Task: estimate the r2SCAN meta-GGA result for PtTa3 (#223).
Answer: PDOS(EF) of tantalum 5d orbitals per eV per atom of Ta 1.27 and PDOS(EF) of platinum 5d orbitals per eV per atom of Pt 0.60

Task: estimate the r2SCAN meta-GGA result for SnSc3 (#194).
Answer: PDOS(EF) of scandium 3d orbitals per eV per atom of Sc 0.55, PDOS(EF) of tin 5s orbitals per eV per atom of Sn 0.003 and PDOS(EF) of tin 5p orbitals per eV per atom of Sn 0.11

Task: estimate the r2SCAN meta-GGA result for Sc3Mg2Pd3 (Immm).
Answer: PDOS(EF) of scandium 3d orbitals per eV per atom of Sc 0.68 and PDOS(EF) of palladium 4d orbitals per eV per atom of Pd 0.16

Task: estimate the r2SCAN meta-GGA result for CeScS3 (Cmcm).
Answer: PDOS(EF) of cerium 5d orbitals per eV per atom of Ce 0.011, PDOS(EF) of cerium 4f orbitals per eV per atom of Ce 0.43, PDOS(EF) of scandium 3d orbitals per eV per atom of Sc 0.014 and PDOS(EF) of sulfur 3p orbitals per eV per atom of S 0.003